First-principles data

orthorhombic ordered PtGe0.5Si0.5 (Pmn21) was studied in PET-MAD-S 1.6 (machine-learned potential), where its formation energy from the elements equals -0.57 eV atom⁻¹.
Within PET-MAD-S 1.6 (machine-learned potential), a 2D slab of rhombohedral WSSe (R3m) (1 layer) (remark: doubtful: it includes the strain energy of another functional's geometry) is found to have a formation energy from the elements of -0.76 eV atom⁻¹.
monoclinic ordered Sb2S1.5Te1.5 (Cm) was studied in rev-vdW-DF2 (remark: doubtful: it includes the strain energy of another functional's geometry), where its formation energy from the elements equals -0.19 eV atom⁻¹.
monoclinic SnGeBi2Sb2Te8 (P2) was studied in DFT-r2SCAN, where its formation energy from the elements equals -0.09 eV atom⁻¹.
rhombohedral WSn3S8 (R-3m) was studied in DFT (LDA) (remark: doubtful: it includes the strain energy of another functional's geometry), where its formation energy from the elements equals -0.54 eV atom⁻¹.
Within PET-OMat-S (machine-learned potential), monoclinic Hg3ZnCdSeTe4 (Cm) is found to have a formation energy from the elements of -0.29 eV atom⁻¹.
trigonal Au2Cu (P-3m1) was studied in DFT-PBEsol, where its formation energy from the elements equals 0.00 eV atom⁻¹.
Th4AsP3 (Im-3m) was studied in PET-MAD-S 1.6 (machine-learned potential), where its formation energy from the elements equals -1.23 eV atom⁻¹.
Within BLYP, orthorhombic ZnBi2O6 (Pmn21) (remark: doubtful: it includes the strain energy of another functional's geometry) is found to have a formation energy from the elements of -0.74 eV atom⁻¹.
Within DFT-PBEsol, CoAgCuIn (P3m1) is found to have a formation energy from the elements of 0.19 eV atom⁻¹.
tetragonal MgZn2HgTe4 (I-42m) was studied in DFT-PBEsol, where its formation energy from the elements equals -0.43 eV atom⁻¹.
Within DFT-PBEsol, Cs2PbSnBr6 (Fm-3m) is found to have a formation energy from the elements of -1.39 eV atom⁻¹.